DFT results

AgPb$_3$Se$_3$Br(211) slab (Pm$\bar{3}$m, cubic) by r2SCAN+rVV10 (remark: perhaps lowered by a distortion) -> E$_{surf}$ 0.29 J m-2
Hf2W7Bi (P4/mmm), (001) surface by r2SCAN meta-GGA -> E$_{surf}$ 0.18 J m-2
Co5Si3 (I4/mcm), (112) surface by r2SCAN meta-GGA -> E$_{surf}$ 1.81 J m-2
SC16 gallium(III) arsenide(210) slab by r2SCAN meta-GGA -> E$_{surf}$ 0.66 J m-2 [observed: GaAs (F-43m): surface energy 0.76 J/m² (single crystal, (110) face, double cantilever beam)]
BiSnTe3 (P-31m), (0001) surface by r2SCAN+rVV10 -> E$_{surf}$ 0.14 J m-2
ZrOsSi(11$\bar{2}$1) slab (P$\bar{6}$2m, hexagonal) by r2SCAN meta-GGA -> E$_{surf}$ 2.13 J m-2
TiP$_2$S$_6$(011) slab (Fdd2, orthorhombic) by r2SCAN meta-GGA (remark: may be polar) -> E$_{surf}$ 0.20 J m-2
BaY$_2$Bi$_2$O(001) slab (P4/mmm, tetragonal) by r2SCAN+rVV10 -> E$_{surf}$ 0.60 J m-2
Cs$_4$HgP$_2$(10$\bar{1}$1) slab (R$\bar{3}$m, rhombohedral) by r2SCAN+rVV10 -> E$_{surf}$ 0.23 J m-2
BeSnAsP(20$\bar{1}$) slab (Cc, monoclinic) by r2SCAN meta-GGA -> E$_{surf}$ 0.91 J m-2
CoPd3S (R-3c), (02-21) surface by r2SCAN meta-GGA (remark: perhaps lowered by a distortion) -> E$_{surf}$ 1.03 J m-2
B2 cadmium(II) oxide(310) slab by r2SCAN meta-GGA -> E$_{surf}$ 0.65 J m-2 [observed: CdO (Fm-3m): mean surface energy 0.5 J/m² (rough surface enthalpy from heat of dissolution of powder, heat of solution calorimetry)]
SrCdSn(10$\bar{1}$1) slab (P6$_3$mc, hexagonal) by r2SCAN+rVV10 -> E$_{surf}$ 0.93 J m-2
Li2Tc4O9 (C2/c), (001) surface by r2SCAN meta-GGA (remark: may be polar) -> E$_{surf}$ 1.21 J m-2
Ba3NbO6 (P1), (01-1) surface by r2SCAN meta-GGA -> E$_{surf}$ 0.53 J m-2
NaHgAs (Pnma), (100) surface by r2SCAN meta-GGA -> E$_{surf}$ 0.31 J m-2
Mn$_2$WN$_3$(010) slab (Cm, monoclinic) by r2SCAN meta-GGA (remark: perhaps lowered by a distortion) -> E$_{surf}$ 1.16 J m-2
FeWN$_2$(0001) slab (P6$_3$/mmc, hexagonal) by r2SCAN meta-GGA -> E$_{surf}$ 2.19 J m-2
brownmillerite dicalcium aluminate(110) slab by r2SCAN meta-GGA (remark: may be polar) -> E$_{surf}$ 2.32 J m-2
MnPdPt$_2$(111) slab (P4/mmm, tetragonal) by r2SCAN meta-GGA -> E$_{surf}$ 1.68 J m-2
TaMn$_2$Fe$_6$(111) slab (Cmc2$_1$, orthorhombic) by r2SCAN meta-GGA -> E$_{surf}$ 2.33 J m-2
Bi2FeMoO7 (P41), (1 2 0) facet by r2SCAN+rVV10 -> E$_{surf}$ 0.81 J m-2
Mn$_7$W$_2$N$_9$(111) slab (C2, monoclinic) by r2SCAN meta-GGA -> E$_{surf}$ 1.61 J m-2
V$_{12}$Cu$_3$Ga$_5$N$_4$(21$\bar{3}$1) slab (R3, rhombohedral) by r2SCAN meta-GGA -> E$_{surf}$ 2.62 J m-2